First-principles data

compound & symmetry & method & remark & electron effective mass [electron masses] \\
\hline
Pb₂Zn₂S₃Te & Pm, no. 6 & DFT (r2SCAN) & doubtful & 0.48 \\
Al₈P₇As & F-43m, no. 216 & DFT (LDA) & - & 0.31 \\
K2YInO4 & P2/m & DFT (PBEsol) & - & 0.34 \\
LiTaSe₂ & P-6m2, no. 187 & DFT (PBEsol) & - & 0.54 \\
Sc₅Ga₃N₈ & Immm, no. 71 & DFT (PBEsol) & doubtful & 0.29 \\
Ca2LaBiO6 & R-3 & DFT (PBEsol) & doubtful & 0.65 \\
MgTiIrGa & F-43m, no. 216 & DFT (r2SCAN) & doubtful & 1.32 \\
BeMg₄Se₅ & I-4, no. 82 & DFT (PBEsol) & - & 0.19 \\
Mg₄Bi₂O & I4/mmm, no. 139 & DFT (r2SCAN) & doubtful: the gap is so narrow that the bands may be inverted & 0.23 \\
CaSr₃S₄ & P4/mmm, no. 123 & DFT (PBEsol) & doubtful & 0.40 \\
antimony telluride & P2₁/m, no. 11 & HISS & - & 0.11 \\
NaInRuH₆ & P312, no. 149 & DFT (r2SCAN) & - & 0.63 \\
BaMg2H6 & P4/mmm & LAK & - & 0.40 \\
Ba2V2O7 & C2/m & DFT (r2SCAN) & doubtful & 2.62 \\
TiMnRhSn & F-43m, no. 216 & mBEEF & - & 1.84 \\
InSb₃Se₃Te₃ & Pm, no. 6 & r2SCAN+rVV10 & doubtful: the gap is so narrow that the bands may be inverted & 0.26 \\